Calculated properties

* trigonal Nb₄S₃Se₅ [P3m1], +2.4% uniaxial strain along [1-100]: HSE06+D3(BJ) computed band-gap energy 0.00 eV
* rhombohedral Cu₆Te₃Se [R3]: r²SCAN average volume per atom 19.1 Å³ per atom
* orthorhombic hafnium niobium carbide (Hf₃NbC₄) [Pmmm]: optB88-vdW computed band-gap energy 0.00 eV
* tetragonal lanthanum silver silicide (LaAg₃Si) [I4mm]: LDA electronic density of states near the Fermi level (within about 0.2 eV) 0.633 states/eV per atom
* Mg2Ta2O7 [C2/m]: r²SCAN E_form -3.03 eV per atom
* V2TaNbC4 [Pmmm]: HSE computed band-gap energy 0.00 eV
* InAl3N4 [Amm2], -0.8% uniaxial strain along [100]: HSE computed direct band gap 3.150 eV
* orthorhombic intermetallic TiTaCu₄ [Immm]: GGA-PBEsol (remark: doubtful: it relaxed to a cell whose proportions differ from the given one's by over 8%) average volume per atom 13.0 Å³ per atom
* trigonal rubidium sodium cadmium fluoride (RbNaCdF₆) [P312]: CHGNet 0.3.0 (machine-learned potential) (remark: without LO-TO splitting) highest Γ-point phonon frequency 310 1/cm
* tetragonal intermetallic NiIn₂ [P4/mmm]: HSE Debye characteristic temperature from elastic data 273.6 K
* tetragonal cadmium mercury zinc telluride (CdHg₂ZnTe₄) [P4̄m2], +1% biaxial strain in the (110) plane: HSE cell length a 4.557 Å, lattice constant c 13.07 Å, crystal density 6.667 g/cm3, mean nearest-neighbor separation 2.787 Å, shortest Zn–X distance (X in the first shell) 2.703 Å, longest Zn–neighbour distance in the first coordination sphere 2.703 Å
* AlScN2 [C2/m], +1.5% biaxial strain in the (100) plane: r²SCAN softest optical mode frequency at q = 0 (negative if unstable) 145.5 1/cm, average high-frequency dielectric constant 7.201, directionally averaged long-wavelength refractive index 2.683
* trigonal Cd₂Hg₄STe₅ [P3m1], +1.5% uniaxial strain along [1-100]: Stillinger-Weber (force field) (remark: without LO-TO splitting) highest Γ-point phonon frequency 307 1/cm
* 1T-manganese diselenide [P3̄m1]: PBEsol+SOC electronic density of states near the Fermi level (within about 0.2 eV) 0.555 states/eV per atom, largest local spin magnetic moment μ_spin 3.029 Bohr magnetons, highest atom-resolved orbital moment mL in absolute value 0.033 Bohr magnetons; vs experiment: MnSe2 (pyrite, Pa-3): ordered moment = 5 μB (for Mn)
* orthorhombic intermetallic AgAuSn₈ [C222]: HSE12s average volume per atom 25.5 Å³ per atom
* Co3PdNi8 [C2/m]: r²SCAN E_form 0.02 eV per atom
* tetragonal calcium lead tin telluride (CaPb₂SnTe₄) [P4/mmm], +1.2% biaxial strain in the (001) plane: GGA-PBEsol average volume per atom 33.3 Å³ per atom
* orthorhombic intermetallic CsLi₂Bi [Pmmn]: LDA E_form -0.60 eV per atom
* rhombohedral CaMnSi₂O₆ [R3̄], -2% uniaxial strain along [11-20]: r2SCAN+rVV10 magnetization M 0.50 μB per atom
* rhombohedral copper tin chloride (Cu₂SnCl₆) [R3], -1.5% biaxial strain in the (0001) plane: r2SCAN+D3(BJ) strain perpendicular to the (0001) plane 0.760 %
* tetragonal intermetallic RuCoNiAl₃ [P4mm]: HSE03 (remark: without LO-TO splitting) highest Γ-point phonon frequency 413 1/cm
* HfMoN2 [Pmma]: r²SCAN E_form -1.14 eV per atom
* CrPd4 [I4/m]: r²SCAN (remark: not the ground state) softest optical mode frequency at q = 0 (negative if unstable) 113.0 1/cm
* orthorhombic intermetallic HfIrCu [Cmcm], +1.6% biaxial strain in the (010) plane, other dimensions held: HSE computed band-gap energy 0.00 eV